First-principles data

With r2SCAN, we obtain for ZrAuInGa (Pmmm) a shear modulus G of 50.7 GPa, a modulus of elasticity in tension of 133 GPa, a Poisson's ratio of 0.31, a crystallographic density Dx of 10.3 g/cm^3, a modulus of hydrostatic compression of 116 GPa and an AU of 0.22.

Calculations on LaAg2SnGe (I4mm) with r2SCAN yield an ε2 at 0.5 eV excluding the intraband (Drude) term of 8.7, an ε2 at 0.75 eV excluding the intraband (Drude) term of 43, an ε2 at 1 eV excluding the intraband (Drude) term of 41, an ε2 at 1.25 eV excluding the intraband (Drude) term of 25, an ε2 at 1.5 eV excluding the intraband (Drude) term of 18 and an ε2 at 2 eV excluding the intraband (Drude) term of 16.

Calculations on ordered Zr0.5Ti0.5Rh3 (P6_3/mmc, no. 194) with r2SCAN yield a perceptual lightness L* of 82, a CIE 1976 a* coordinate of -2, a yellowness (b*) of 0.00 and a chroma (C*ab) of 2.

With HSE06, we obtain for Ba2ScHO3 (I4mm) a theoretical direct band gap of 5.12 eV and a theoretical electronic band gap Eg with SOC included of 4.99 eV.

With r2SCAN, we obtain for high-pressure cubic PdF2 a shear modulus G of 35.1 GPa, a modulus of elasticity in tension of 95.7 GPa, a Poisson's ratio of 0.36, a crystallographic density Dx of 6.33 g/cm^3, a modulus of hydrostatic compression of 117 GPa and an AU of 0.54. When PdF2 (phase not stated) is measured, the density is 5.8 g/cm³ (293 K).

Calculations on Pd7Cu4Zn (P-3m1) with r2SCAN yield an ε2 at 3 eV excluding the intraband (Drude) term of 10 and an ε2 at 5 eV excluding the intraband (Drude) term of 6.3.

With r2SCAN, we obtain for UBa2Li2O6 (R-3m, no. 166) an O 2p electron count per atom (filled states) of 4.9 and a barycentre of the filled part of the O 2p band referenced to the valence band edge Ev of -1.67 eV.

With r2SCAN+rVV10, we obtain for C18H24N6NiS4 (C2, no. 5) a C 2p electron count per atom (filled states) of 2.8, a barycentre of the filled part of the C 2p band referenced to the valence band edge Ev of -5.86 eV, a S 3p electron count per atom (filled states) of 4.0 and a barycentre of the filled part of the S 3p band referenced to the valence band edge Ev of -3.50 eV.

Calculations on MgSc6Te8 (Fm-3m) with r2SCAN+rVV10 yield an ε2 at 3 eV excluding the intraband (Drude) term of 7.5 and an ε2 at 5 eV excluding the intraband (Drude) term of 7.4.

With r2SCAN+U+rVV10, we obtain for V3Hg2Br8 (C2/m, no. 12) a N(EF) with SOC of 0.33 per eV per atom.

Calculations on Ti3FeCu2S8 (R-3m, no. 166) with r2SCAN yield a S 3p electron count per atom (filled states) of 4.7 and a S 3p-band center vs. EF (occupied states) of -3.92 eV.

With r2SCAN, we obtain for FeAl12 (Im-3) a mean Fe spin moment together with the spin it induces in its surroundings of 0.93 Bohr magnetons.

Calculations on In5Cu2Zr4 (P2/m, no. 10) with r2SCAN yield an ε2 at 3 eV excluding the intraband (Drude) term of 15 and an ε2 at 5 eV excluding the intraband (Drude) term of 12.

With HSE06, we obtain for SrNa2I2Br2 (C2/m, no. 12) a theoretical bandgap energy of 4.3 eV.

Calculations on Mn15O20Br6 (Fm-3m, no. 225) with r2SCAN+U yield an average Bader charge of Mn of 1.80 e, an average Bader charge of O of -1.17 e and an average Bader charge of Br of -0.62 e.

With r2SCAN, we obtain for Cr3GaS5 (P1, no. 1) a B/G ratio of 1.55, a compressional wave velocity of 4.97 km/s, a transverse speed of sound of 2.93 km/s, a mean sound speed of 3.24 km/s, a θD of 361 K and a minimum lattice thermal conductivity of 0.84 W/m-K.